First-principles data

tetragonal HfSiO4 in I4_1/amd, No. 141, point defect Au_{Hf}, 1/8 substitution
functional: DFT-r2SCAN
total magnetization of the cell: 0.998 Bohr magnetons
maximum atom-resolved spin moment: 0.360 Bohr magnetons

PdAuBi4 in P21/c, (010) surface, 10.2 Å film
functional: r2SCAN+SOC
remark: doubtful: it includes the strain energy of another functional's geometry
surface energy σ: 0.36 J/m²

orthorhombic CoNiSi(001) slab in Pnma, No. 62, film thickness 14.0 Å
functional: optB86b-vdW
WF: 4.85 eV

Sn2Pt3S2Se8 in P3m1, Te substituting for S (next to 3 Pt), 1 in 6
functional: rVV10
density of electronic states g(E) within roughly 0.4 eV on either side of the Fermi level: 0.223 states/eV per atom

orthorhombic PbHgZn2Te4 in Pmm2, No. 25, point defect Pb_{i}^{0}, 32-atom supercell
functional: DFT-HSE06
maximum host-atom displacement: 2.418 Å

Li2Nb2Se3S in P3m1, (11-20) surface, 8.6 Å film
functional: vdW-DF3-opt2
electron affinity χ: 4.47 eV

tetragonal IrPt(100) slab in P4/nmm, No. 129, film thickness 6.8 Å
functional: DFT-HSE06
WF: 4.89 eV

YAuCuSi2, thin (100)-oriented layer, ca. 10 Å thick
functional: DFT-PBEsol
WF: 4.26 eV

Mg2GeSiO6 in Cc
functional: DFT-r2SCAN
cell parameter a: 9.504 Å
lattice parameter b: 8.885 Å
c: 5.075 Å
calculated density: 3.887 g/cc
average nearest-neighbor distance: 1.745 Å
angle between the a and c axes of the conventional cell: 102.0 deg

orthorhombic CrIr2(001) slab in Cmcm, No. 63, film thickness 8.5 Å
functional: HSE12
WF: 5.25 eV

tetragonal Sc2RuIn(110) slab in P4/mmm, No. 123, film thickness 4.6 Å
functional: PBEsol+DMFT
max. long-lived d moment (PM state): 0.030 Bohr magnetons
maximum equal-time d-shell moment: 1.473 Bohr magnetons
quasiparticle mass renormalization: 1.035

monoclinic TaWMoSe6 in Cm, No. 8, two-dimensional (2D) nanosheet, 1 ML
functional: DFT (LDA)
density of electronic states g(E) within roughly 0.2 eV on either side of the Fermi level: 0.486 states/eV per atom

orthorhombic ZrNiGe(001) slab in Pnma, No. 62, film thickness 7.3 Å
functional: DFT-r2SCAN
average nearest-neighbor distance: 2.490 Å
slab thickness between the outermost nuclei: 6.053 Å
minimum atomic pair distance r_min: 2.328 Å

Pd2NiAu in R-3m, (11-20) surface, 8.3 Å film
functional: DFT-r2SCAN
average nearest-neighbor distance: 2.549 Å
slab thickness between the outermost nuclei: 7.116 Å
minimum atomic pair distance r_min: 2.346 Å

rhombohedral ScSiSe3 in R-3, No. 148, two-dimensional (2D) nanosheet, 4L
functional: DFT (LDA)
valence band maximum below the vacuum level: 6.29 eV

HfSHBr in R3m
functional: r2SCAN+D3(BJ)
m_h* (harmonic average over directions): 0.945 mₑ

tetragonal ordered Ni3In0.5Al0.25Ga0.25 in I4/mmm, No. 139
functional: DFT-r2SCAN
density of electronic states g(E) within roughly 0.4 eV on either side of the Fermi level: 0.701 states/eV per atom
spin polarisation near the Fermi level: -48.72 %
maximum atom-resolved spin moment: 0.436 Bohr magnetons

rhombohedral HgSbAs(11-20) slab in R3m, No. 160, film thickness 9.7 Å
functional: DFT-PBEsol
valence band maximum below the vacuum level: 4.34 eV

cubic YAgPd6O8 in Pm-3, No. 200, point defect O_{i}^{0}, relative to the pure elements, supercell of 32 atoms
functional: DFT-HSE06
remark: doubtful: it includes the strain energy of another functional's geometry
energy of formation: 4.25 eV

tetragonal ScNiCu in I4mm, No. 107
functional: DFT (LDA)
remark: doubtful: it includes the strain energy of another functional's geometry
formation energy per atom: -0.29 eV atom⁻¹

monoclinic Sr4SbBr5 in C2/m, No. 12
functional: DFT-PBEsol
transverse acoustic velocity v_T in polycrystalline form: 1.492 km s⁻¹
elastic-constant Debye temperature T_D: 147.7 K

BiIn3Te6, neutral In vacancy (5-fold site) in a sheet, 40-atom cell
functional: DFT-HSE06
theoretical energy gap between occupied and unoccupied states: 0.000 eV

trigonal RuCo3(10-10) slab in P-3m1, No. 164, film thickness 6.7 Å
functional: DFT-r2SCAN
density of electronic states g(E) within roughly 0.2 eV on either side of the Fermi level: 0.911 states/eV per atom
spin polarisation near the Fermi level: -48.34 %
maximum atom-resolved spin moment: 2.079 Bohr magnetons

monoclinic ordered Hf0.5Zr0.5Se1.5Te0.5 in C2/m, No. 12, point defect Zr_{Hf}^{0}, 36-atom supercell
functional: r2SCAN+D3(BJ)
mean radial shift ⟨Δr⟩ of the defect's first neighbours (negative if inward): 0.020 Å
maximum host-atom displacement: 0.023 Å